According to HSE06, Fr2Sr2BiSb [P4mm] has a calculated minimum direct band gap of 1.42 eV, a calculated band gap with SOC of 0.97 eV and a calculated lowest direct energy gap with spin–orbit effects of 0.97 eV.
According to r2SCAN, ScTi2Ir9 [P4/mmm] has an unscreened intraband plasma energy of 5.62 eV, a smallest eigenvalue of the unscreened plasma frequency tensor of 5.17 eV, a solar absorptance α_s (opaque) of 36 %, a visible light transmission (VLT) through a 10 nm film of 11 %, a spectral width of the hyperbolic regime of 0.00 eV and an average interband contribution to Im(ε) in the 800–2500 nm range of 41.
At the r2SCAN level, gamma′-tetracobalt nitride shows a bulk modulus of 229 GPa.
According to r²SCAN+U, Rb2NiPdCl6 [Fm-3m] has a principal component of the electric field gradient at the rubidium site of 0.00 ×10²¹ V/m², a principal component of the electric field gradient at the nickel site of 0.00 ×10²¹ V/m², a principal component of the electric field gradient at the palladium site of 0.00 ×10²¹ V/m², a principal component of the electric field gradient at the chlorine site of 19.1 ×10²¹ V/m², a Cl quadrupolar asymmetry parameter η_Q of 0.00 and a size of the Cl NMR quadrupolar coupling C_Q of 37.8 MHz.
According to r2SCAN, Ba2AgSn [P2_1/m] has a V/N of 38.8 A^3/atom.
According to r2SCAN, LiRh4In3 [I4/mmm] has an unscreened intraband plasma energy of 5.42 eV, a first (lowest) plasmon energy of 12.49 eV, a −ε_1/ε_2 at 633 nm of 0.02, a solar absorptance α_s (opaque) of 42 %, a visible light transmission (VLT) through a 10 nm film of 25 % and a spectral width of the hyperbolic regime of 0.00 eV.
According to r²SCAN + SOC, Bi5Nb3O15 [Pnc2] has a spin-orbit-induced spin splitting in the valence band of 0.00 meV and a magnitude of the conduction-band spin splitting of 0.00 meV.
At the r2SCAN level, Zr2PtAl3 [R-3m] shows a bulk modulus of 146 GPa.